Computed values

Crystal & Case & Functional & Remark & ΔE$_{seg}$ from a bulk Ag interstitial site (negative = attractive) [eV] \\
\hline
B at the Σ11 (113)[1-10] symmetric tilt grain boundary in fcc Ag & most stable interstitial site, one solute atom per 0.70 nm² & DFT (r2SCAN) & this method missed its lab check & -0.52 \\